DFT results

Nb3Fe8Ir (P3m1) was studied in r²SCAN, where its NN Fe–Fe separation equals 2.38 Å, its minimum niobium–iron bond distance d$_{min}$ equals 2.72 Å and its minimum iron–iridium bond distance d$_{min}$ equals 2.74 Å. La2ZnRuO6 (R-3) was studied in r²SCAN, where its minimum ruthenium–oxygen bond distance d$_{min}$ equals 2.00 Å, its minimum zinc–oxygen bond distance d$_{min}$ equals 2.07 Å and its minimum lanthanum–oxygen bond distance d$_{min}$ equals 2.39 Å. Within r²SCAN, TaCoAs (#62) is found to have a minimum cobalt–arsenic bond distance d$_{min}$ of 2.33 Å and a minimum tantalum–arsenic bond distance d$_{min}$ of 2.64 Å. ScMgIn (P63/mmc) was studied in r²SCAN, where its minimum scandium–indium bond distance d$_{min}$ equals 2.89 Å and its NN Mg–Mg separation equals 3.06 Å. La2Ag3Zn (Pmm2) was studied in r²SCAN, where its minimum silver–zinc bond distance d$_{min}$ equals 2.68 Å, its NN Ag–Ag separation equals 2.79 Å, its minimum lanthanum–silver bond distance d$_{min}$ equals 3.23 Å and its minimum lanthanum–zinc bond distance d$_{min}$ equals 3.26 Å. Within r²SCAN, CoIr (Pmmn) is found to have a minimum cobalt–iridium bond distance d$_{min}$ of 2.60 Å. AuGeS (#38) was studied in r²SCAN, where its minimum germanium–sulfur bond distance d$_{min}$ equals 2.33 Å and its minimum gold–germanium bond distance d$_{min}$ equals 2.48 Å. Zr$_{2}$BiTe (#14) was studied in r2SCAN+rVV10, where its minimum zirconium–tellurium bond distance d$_{min}$ equals 2.87 Å and its minimum zirconium–bismuth bond distance d$_{min}$ equals 2.92 Å.